First-principles data

formula & space group & case & method & remark & result & experimental value \\
\hline
diamond-cubic Ge & - & (111) slab, 6.7 Å film, hydrogen-capped & DFT-PBE & - & E$_{vac}$ − E$_{VBM}$ 4.65 eV & - \\
Hf$_{2}$Te$_{3}$S$_{3}$ & - & isolated sheet & DFT-PBE & doubtful & work function φ 4.69 eV & - \\
Ru$_{2}$Al$_{3}$ & I4/mmm & Ga$_\text{Al}$ (next to 6 Al and 8 Ru), 1 in 15 & DFT-PBE & - & ΔE$_{sub}$ 0.69 eV & - \\
SnGeSi$_{2}$O$_{8}$ & C2 & - & DFT (r2SCAN) & - & E$_{form}$ -2.29 eV per atom & - \\
TaWS$_{3}$Se & P3m1 & - & PBE+D3(BJ) & - & unit-cell edge length a 3.256 Å; unit cell dimension c 12.24 Å & - \\
ferroelectric SnPS$_{3}$ & - & V$_\text{Sn}^{0}$ (9-fold site), 40-atom cell, from the pure elements & DFT-PBE & - & E$_{f}$ 2.39 eV & - \\
AlN & F-43m & (110) slab, 13.8 Å film & PBE+D3(BJ) & - & CBM depth below vacuum 2.78 eV & AlN (phase not stated): electron affinity 1.9 eV (clean surface, approximate) \\
Ti$_{2}$TaRuAl$_{8}$ & Amm2 & Al$_\text{Ti}^{0}$ (site 1 of 2), 36-atom cell, from the pure elements & PET-MAD-S 1.6 (machine-learned potential) & - & E$_{f}$ 1.84 eV & - \\
Zn$_{6}$Se$_{2}$STe$_{3}$ & P31m & - & DFT-PBE & - & hole effective mass (harmonic mean over directions) 0.208 mₑ; polycrystalline shear modulus in the Voigt-Reuss-Hill approximation 24.20 GPa; VRH Young's modulus 62.44 GPa; highest phonon frequency at q = 0 for the cell used in the calculation 277.7 cm^-1; enthalpy of mixing ΔH$_{mix}$ from the P3m1 end members Zn$_{2}$SeTe and Zn$_{2}$STe -1.277 meV atom⁻¹ & - \\
VGe2Sb & R3m & (11-20) surface, 3.6 Å film & LDA+SOC & doubtful: it includes the strain energy of another functional's geometry & γ$_{surf}$ 0.91 J/m² & - \\
SrZn2AsSb & P3m1 & - & DFT-PBEsol & - & unit-cell edge length a 4.337 Å; unit cell dimension c 7.416 Å; crystallographic density D$_{x}$ 5.706 g/cc; mean nearest-neighbour (NN) spacing 2.705 Å; average distance from As to its 4 nearest neighbors 2.591 Å & - \\
MoGe$_{2}$ & Pnma & (100) slab, 9.5 Å film & DFT-PBE & - & work function φ 4.78 eV & - \\
ThTe2I2 & C2/m & sheet, 3 layers & DFT-PBEsol & - & CBM depth below vacuum 4.45 eV & - \\
Ga$_{2}$NP & P3m1 & (11-20) slab, 5.3 Å film & DFT-PBEsol & - & E$_{vac}$ − E$_{VBM}$ 5.38 eV & - \\
monoclinic Bi4SSeTe4 & C2/m & - & PBE+D3(BJ) & - & E$_{form}$ -0.31 eV per atom & - \\
PtGe$_{2}$ & Pnnm & (100) slab, 14.4 Å film & rSCAN & - & work function φ 4.94 eV & - \\